DFT results

ωB97M-V//ωB97X-D3(BJ) predicts that gaseous GeCpMe3 (name: (cyclopentadienyl)trimethylgermane) has a C 2p contribution to the hole orbital after ionisation without geometry relaxation of 99 % and an RMS radius of the vertically ionized orbital of 1.7 Å.
ωB97M-V//ωB97X-D3(BJ) predicts that gaseous Mo(vinyl)F5 (name: pentafluoro(vinyl)molybdenum) has a C 2p contribution to the hole orbital after ionisation without geometry relaxation of 89 %, a F 2p contribution to the hole orbital after ionisation without geometry relaxation of 5 %, a fraction of the orbital vacated by vertical ionization not spanned by the occupied free-atom shells of 5 % and an RMS radius of the vertically ionized orbital of 1.4 Å.
ωB97M-V//ωB97X-D3(BJ) predicts that gaseous IrCp(SMe2) (name: (cyclopentadienyl)(dimethyl sulfide)iridium) (remark: a ground state's spin is unsure) has a C 2p contribution to the hole orbital after ionisation without geometry relaxation of 44 %, an Ir 5d contribution to the hole orbital after ionisation without geometry relaxation of 40 %, a S 3p contribution to the hole orbital after ionisation without geometry relaxation of 5 %, a fraction of the orbital vacated by vertical ionization not spanned by the occupied free-atom shells of 7 % and an RMS radius of the vertically ionized orbital of 2.1 Å.
ωB97M-V//ωB97X-D3(BJ) predicts that gaseous Ga(allyl)2 (name: bis(allyl)gallium) has a C 2p contribution to the hole orbital after ionisation without geometry relaxation of 35 %, a Ga 4p contribution to the hole orbital after ionisation without geometry relaxation of 35 %, a Ga 4s contribution to the hole orbital after ionisation without geometry relaxation of 20 %, a fraction of the orbital vacated by vertical ionization not spanned by the occupied free-atom shells of 6 % and an RMS radius of the vertically ionized orbital of 2.2 Å.
ωB97M-V//ωB97X-D3(BJ) predicts that gaseous ZnCl(dmp) (name: chloro(3-dimethylaminopropyl)zinc) has a C 2p contribution to the hole orbital after ionisation without geometry relaxation of 46 %, a N 2p contribution to the hole orbital after ionisation without geometry relaxation of 24 %, a H 1s contribution to the hole orbital after ionisation without geometry relaxation of 10 %, a Zn 4s contribution to the hole orbital after ionisation without geometry relaxation of 5 %, a Cl 3p contribution to the hole orbital after ionisation without geometry relaxation of 5 % and an RMS radius of the vertically ionized orbital of 2.1 Å.
ωB97M-V//ωB97X-D3(BJ) gives gaseous PhCN (name: benzonitrile) a C 2p contribution to the hole orbital after ionisation without geometry relaxation of 84 %, a N 2p contribution to the hole orbital after ionisation without geometry relaxation of 14 % and an RMS radius of the vertically ionized orbital of 2.2 Å.
ωB97M-V//ωB97X-D3(BJ) predicts that gaseous CuMe2 (name: dimethylcopper) (remark: spin-contaminated) has a C 2p contribution to the hole orbital after ionisation without geometry relaxation of 68 %, a Cu 3d contribution to the hole orbital after ionisation without geometry relaxation of 20 %, a C 2s contribution to the hole orbital after ionisation without geometry relaxation of 5 %, a fraction of the orbital vacated by vertical ionization not spanned by the occupied free-atom shells of 4 % and an RMS radius of the vertically ionized orbital of 1.7 Å.
ωB97M-V//ωB97X-D3(BJ) gives gaseous allyl (name: allyl radical) a C 2p contribution to the hole orbital after ionisation without geometry relaxation of 100 % and an RMS radius of the vertically ionized orbital of 1.7 Å.
ωB97M-V//ωB97X-D3(BJ) gives gaseous Al(acac)2 (name: bis(acetylacetonato)aluminium) a C 2p contribution to the hole orbital after ionisation without geometry relaxation of 70 %, an O 2p contribution to the hole orbital after ionisation without geometry relaxation of 18 %, a H 1s contribution to the hole orbital after ionisation without geometry relaxation of 9 %, a fraction of the orbital vacated by vertical ionization not spanned by the occupied free-atom shells of 4 % and an RMS radius of the vertically ionized orbital of 2.0 Å.
ωB97M-V//ωB97X-D3(BJ) predicts that gaseous 4-FC6H4NH2 (name: 4-fluoroaniline) has a C 2p contribution to the hole orbital after ionisation without geometry relaxation of 65 %, a N 2p contribution to the hole orbital after ionisation without geometry relaxation of 26 %, a F 2p contribution to the hole orbital after ionisation without geometry relaxation of 5 % and an RMS radius of the vertically ionized orbital of 2.1 Å.
ωB97M-V//ωB97X-D3(BJ) gives gaseous ZnCl(acac) (name: (acetylacetonato)chlorozinc) a C 2p contribution to the hole orbital after ionisation without geometry relaxation of 60 %, an O 2p contribution to the hole orbital after ionisation without geometry relaxation of 33 % and an RMS radius of the vertically ionized orbital of 1.7 Å.
ωB97M-V//ωB97X-D3(BJ) gives gaseous AlMe2(iPr) (name: isopropyldimethylaluminium) a C 2p contribution to the hole orbital after ionisation without geometry relaxation of 69 %, a H 1s contribution to the hole orbital after ionisation without geometry relaxation of 16 %, an Al 3p contribution to the hole orbital after ionisation without geometry relaxation of 9 % and an RMS radius of the vertically ionized orbital of 2.0 Å.
ωB97M-V//ωB97X-D3(BJ) predicts that gaseous Hf(vinyl)4 (name: tetravinylhafnium) has a C 2p contribution to the hole orbital after ionisation without geometry relaxation of 65 %, a Hf 5d contribution to the hole orbital after ionisation without geometry relaxation of 16 %, a H 1s contribution to the hole orbital after ionisation without geometry relaxation of 10 %, a C 2s contribution to the hole orbital after ionisation without geometry relaxation of 5 % and an RMS radius of the vertically ionized orbital of 2.4 Å.
ωB97M-V//ωB97X-D3(BJ) gives gaseous BHEt2 (name: diethylborane) a C 2p contribution to the hole orbital after ionisation without geometry relaxation of 60 %, a H 1s contribution to the hole orbital after ionisation without geometry relaxation of 21 %, a B 2p contribution to the hole orbital after ionisation without geometry relaxation of 16 % and an RMS radius of the vertically ionized orbital of 2.0 Å.
ωB97M-V//ωB97X-D3(BJ) predicts that gaseous MgEt(OH) (name: ethyl(hydroxo)magnesium) has a C 2p contribution to the hole orbital after ionisation without geometry relaxation of 70 %, a H 1s contribution to the hole orbital after ionisation without geometry relaxation of 11 %, a Mg 3s contribution to the hole orbital after ionisation without geometry relaxation of 11 % and an RMS radius of the vertically ionized orbital of 1.5 Å.
ωB97M-V//ωB97X-D3(BJ) predicts that gaseous Hf(MeCp)2Me(OMe) (name: methoxo(methyl)bis(methylcyclopentadienyl)hafnium) has a C 2p contribution to the hole orbital after ionisation without geometry relaxation of 78 %, an O 2p contribution to the hole orbital after ionisation without geometry relaxation of 12 %, a Hf 5d contribution to the hole orbital after ionisation without geometry relaxation of 4 % and an RMS radius of the vertically ionized orbital of 2.5 Å.
ωB97M-V//ωB97X-D3(BJ) gives gaseous AlMe2(dmae) (name: (2-dimethylaminoethoxo)dimethylaluminium) a C 2p contribution to the hole orbital after ionisation without geometry relaxation of 51 %, an O 2p contribution to the hole orbital after ionisation without geometry relaxation of 32 %, a H 1s contribution to the hole orbital after ionisation without geometry relaxation of 8 %, a C 2s contribution to the hole orbital after ionisation without geometry relaxation of 5 % and an RMS radius of the vertically ionized orbital of 2.1 Å.
ωB97M-V//ωB97X-D3(BJ) gives gaseous AlMe2Et (name: ethyldimethylaluminium) a C 2p contribution to the hole orbital after ionisation without geometry relaxation of 73 %, a H 1s contribution to the hole orbital after ionisation without geometry relaxation of 12 %, an Al 3p contribution to the hole orbital after ionisation without geometry relaxation of 8 %, a C 2s contribution to the hole orbital after ionisation without geometry relaxation of 4 % and an RMS radius of the vertically ionized orbital of 2.0 Å.
ωB97M-V//ωB97X-D3(BJ) predicts that gaseous InH2(iPr) (name: dihydrido(isopropyl)indium) has a C 2p contribution to the hole orbital after ionisation without geometry relaxation of 52 %, a H 1s contribution to the hole orbital after ionisation without geometry relaxation of 27 %, an In 5p contribution to the hole orbital after ionisation without geometry relaxation of 15 % and an RMS radius of the vertically ionized orbital of 2.0 Å.
ωB97M-V//ωB97X-D3(BJ) predicts that gaseous InMe3(NH3) (name: amminetrimethylindium) has a C 2p contribution to the hole orbital after ionisation without geometry relaxation of 76 %, an In 5p contribution to the hole orbital after ionisation without geometry relaxation of 10 %, a H 1s contribution to the hole orbital after ionisation without geometry relaxation of 5 %, a C 2s contribution to the hole orbital after ionisation without geometry relaxation of 5 % and an RMS radius of the vertically ionized orbital of 2.1 Å.
ωB97M-V//ωB97X-D3(BJ) gives gaseous SiCl3(OSiMe3) (name: trichloro(trimethylsiloxy)silane) a C 2p contribution to the hole orbital after ionisation without geometry relaxation of 55 %, an O 2p contribution to the hole orbital after ionisation without geometry relaxation of 18 %, a Si 3p contribution to the hole orbital after ionisation without geometry relaxation of 10 %, a H 1s contribution to the hole orbital after ionisation without geometry relaxation of 6 %, a Cl 3p contribution to the hole orbital after ionisation without geometry relaxation of 5 % and an RMS radius of the vertically ionized orbital of 2.1 Å.
ωB97M-V//ωB97X-D3(BJ) predicts that gaseous AlMe2(hfac) (name: (hexafluoroacetylacetonato)dimethylaluminium) has a C 2p contribution to the hole orbital after ionisation without geometry relaxation of 72 %, an O 2p contribution to the hole orbital after ionisation without geometry relaxation of 13 %, an Al 3p contribution to the hole orbital after ionisation without geometry relaxation of 4 %, a C 2s contribution to the hole orbital after ionisation without geometry relaxation of 4 % and an RMS radius of the vertically ionized orbital of 2.2 Å.
ωB97M-V//ωB97X-D3(BJ) gives gaseous AlMe2(OH) (name: hydroxodimethylaluminium) a C 2p contribution to the hole orbital after ionisation without geometry relaxation of 75 %, an Al 3p contribution to the hole orbital after ionisation without geometry relaxation of 6 %, an O 2p contribution to the hole orbital after ionisation without geometry relaxation of 6 %, a H 1s contribution to the hole orbital after ionisation without geometry relaxation of 5 %, a C 2s contribution to the hole orbital after ionisation without geometry relaxation of 5 % and an RMS radius of the vertically ionized orbital of 1.9 Å.
ωB97M-V//ωB97X-D3(BJ) predicts that gaseous AlH2(vinyl) (name: dihydrido(vinyl)aluminium) has a C 2p contribution to the hole orbital after ionisation without geometry relaxation of 82 %, a H 1s contribution to the hole orbital after ionisation without geometry relaxation of 8 %, an Al 3p contribution to the hole orbital after ionisation without geometry relaxation of 5 % and an RMS radius of the vertically ionized orbital of 1.5 Å.
ωB97M-V//ωB97X-D3(BJ) predicts that gaseous CF3C≡CF (name: tetrafluoropropyne) has a C 2p contribution to the hole orbital after ionisation without geometry relaxation of 77 %, a F 2p contribution to the hole orbital after ionisation without geometry relaxation of 17 %, a fraction of the orbital vacated by vertical ionization not spanned by the occupied free-atom shells of 6 % and an RMS radius of the vertically ionized orbital of 1.4 Å.
ωB97M-V//ωB97X-D3(BJ) gives gaseous GaMe2(hfac) (name: (hexafluoroacetylacetonato)dimethylgallium) a C 2p contribution to the hole orbital after ionisation without geometry relaxation of 61 %, an O 2p contribution to the hole orbital after ionisation without geometry relaxation of 29 % and an RMS radius of the vertically ionized orbital of 2.3 Å.
ωB97M-V//ωB97X-D3(BJ) predicts that gaseous AlCl2(OPh) (name: dichloro(phenoxo)aluminium) has a C 2p contribution to the hole orbital after ionisation without geometry relaxation of 81 %, an O 2p contribution to the hole orbital after ionisation without geometry relaxation of 15 % and an RMS radius of the vertically ionized orbital of 2.0 Å.
ωB97M-V//ωB97X-D3(BJ) predicts that gaseous Cu(acac)(C2H4) (name: (acetylacetonato)(ethylene)copper) has a C 2p contribution to the hole orbital after ionisation without geometry relaxation of 56 %, an O 2p contribution to the hole orbital after ionisation without geometry relaxation of 36 % and an RMS radius of the vertically ionized orbital of 1.8 Å.
ωB97M-V//ωB97X-D3(BJ) gives gaseous RhCp(cod) (name: (1,5-cyclooctadiene)(cyclopentadienyl)rhodium) a C 2p contribution to the hole orbital after ionisation without geometry relaxation of 69 %, a Rh 4d contribution to the hole orbital after ionisation without geometry relaxation of 24 % and an RMS radius of the vertically ionized orbital of 2.2 Å.
ωB97M-V//ωB97X-D3(BJ) gives gaseous CuH(hfac) (name: (hexafluoroacetylacetonato)hydridocopper) a C 2p contribution to the hole orbital after ionisation without geometry relaxation of 54 %, an O 2p contribution to the hole orbital after ionisation without geometry relaxation of 40 % and an RMS radius of the vertically ionized orbital of 1.7 Å.
ωB97M-V//ωB97X-D3(BJ) predicts that gaseous Hacnac (name: 4-methylamino-3-penten-2-one) has a C 2p contribution to the hole orbital after ionisation without geometry relaxation of 53 %, a N 2p contribution to the hole orbital after ionisation without geometry relaxation of 28 %, an O 2p contribution to the hole orbital after ionisation without geometry relaxation of 13 %, a H 1s contribution to the hole orbital after ionisation without geometry relaxation of 4 % and an RMS radius of the vertically ionized orbital of 1.8 Å.
ωB97M-V//ωB97X-D3(BJ) gives gaseous B(CH2tBu)Cl2 (name: dichloro(neopentyl)borane) a C 2p contribution to the hole orbital after ionisation without geometry relaxation of 53 %, a Cl 3p contribution to the hole orbital after ionisation without geometry relaxation of 31 %, a H 1s contribution to the hole orbital after ionisation without geometry relaxation of 9 % and an RMS radius of the vertically ionized orbital of 2.3 Å.